Computed values

hydroxylated monoclinic HfO2(-111), with 2.3 terminal OH and 2.3 bridging OH per nm², band of the Mo-O stretch of O bonded to Mo (one mode per cell) at the reacting site after the step O-H* + MoF6 → O-MoF5* + HF, 1.3 nm² cell by rev-vdW-DF2 (remark: not checked against measurements; other bonds also changed, which the equation doesn't show; the product may have lower forms) → IR intensity per cell with the field normal to the surface 4.0 km/mol
adsorbate-free W(110), reaction NMe2* + H* → HNMe2 (ligand's removal by adsorbed hydrogen; following HNMe2 → NMe2* + H*), 1.13 nm² simulation cell by r²SCAN+rVV10 → TS distance between the H and N atoms that become bonded 1.44 Å, length of the shortest of 3 scissile H–W bonds in the TS geometry 1.98 Å, TS bond length r(H–W), longest of 3 bonds broken in the reaction 2.61 Å, transition-state interatomic distance of the N–W bond broken in the reaction, smaller of two values 2.11 Å, TS bond length of the longer of the two N–W bonds that are cleaved 3.64 Å, lower bound on the imaginary frequency of the transition state 1342 cm-1
a-SiO<sub>2</sub> capped with 2.1 trimethylsiloxy and 2.1 OH groups per nm², O atom (in C2HF3O2; bonded to C, and to Si of the surface) of reacted CF3COOH (turned into C3H4F3O2 (with CH3 from the slab, on Si)), adsorbed at a surface density of 0.69 × 10¹⁴ per cm² by HSE06 ΔSCF on r²SCAN+rVV10 geometries (remark: not checked against measurements; one small patch, and a learned potential made the glass; the surface is metastable, as it has a lower form; other products may be lower) → O 1s binding energy shift relative to O bonded to C in gas-phase CF<sub>3</sub>COOH -2.42 eV
N2 adsorbed on Mo(110) precovered with 1.7 C6H6 per nm², 1.75 nm² cell by rev-vdW-DF2 (remark: this method missed its lab check on clean surfaces) → E<sub>ads</sub> (negative if bound) -1.64 eV